DFT results

According to DFT-PBEsol, cubic Co4NiNb [F-43m] has a density of states within about 0.2 eV of the Fermi energy of 1.735 states/eV per atom, a near-EF spin polarization of -66.60 %, a Voigt–Reuss–Hill shear modulus of 96.41 GPa, a Young's modulus (Voigt–Reuss–Hill average) of 253.2 GPa, an elastic tensor component C11 of 349.3 GPa and an elastic tensor component C12 of 164.2 GPa. According to DFT-PBEsol, tetragonal PdZrGe2 [P4/nmm] (remark: doubtful) has a density of states within about 0.2 eV of the Fermi energy of 0.546 states/eV per atom. At the DFT-HSE06 level, trigonal VTiSeTe3 [P3m1] shows a density of states within about 0.2 eV of the Fermi energy of 0.174 states/eV per atom, a near-EF spin polarization of 43.20 % and a largest local spin magnetic moment μ_spin of 1.513 Bohr magnetons. According to r2SCAN+SOC, ZrAg5 [P-62m] has a density of states within about 0.2 eV of the Fermi energy of 0.628 states/eV per atom. At the DFT-PBEsol level, rhombohedral SnAu5 [R32] shows a density of states within about 0.2 eV of the Fermi energy of 0.273 states/eV per atom. According to vdW-DF2, MgCaRh2Ge2 [P4mm] has a density of states within about 0.2 eV of the Fermi energy of 0.496 states/eV per atom. According to DFT-PBEsol, rhombohedral VZnN2 [R-3m] (in the unit cell of MgVN2) has a density of states within about 0.2 eV of the Fermi energy of 0.626 states/eV per atom, a mean Fermi velocity ⟨vF⟩ of 2.761 10⁵ m/s, a direction-averaged ωp of 4.170 eV, an in-plane Drude plasma frequency of 4.984 eV, an intraband plasma energy for polarisation parallel to the c axis of 1.579 eV and a directionally averaged resistivity–mean free path product of 9.069 10⁻¹⁶ Ω m². At the rVV10+SOC level, cubic Co3Cr [Pm-3m] shows a density of states within about 0.2 eV of the Fermi energy of 1.490 states/eV per atom. At the DFT-PBEsol level, ZrMo2C [P63/mmc] shows a density of states within about 0.2 eV of the Fermi energy of 0.852 states/eV per atom. According to DFT-r2SCAN, Zr3NiIn2 [P-3m1] has a density of states within about 0.2 eV of the Fermi energy of 0.983 states/eV per atom, a near-EF spin polarization of -20.55 % and a largest local spin magnetic moment μ_spin of 0.332 Bohr magnetons. According to DFT-PBEsol, hexagonal Cu2Ni [P-62m] has a density of states within about 0.2 eV of the Fermi energy of 0.655 states/eV per atom. At the DFT-PBEsol level, rocksalt InAs ((001) in-plane biaxial strain of +1%) shows a density of states within about 0.2 eV of the Fermi energy of 0.577 states/eV per atom, a mean Fermi velocity ⟨vF⟩ of 8.351 10⁵ m/s, a strain energy of 2.484 meV atom⁻¹ and an average of the two in-plane principal stresses (tension taken as positive) of 1.626 GPa.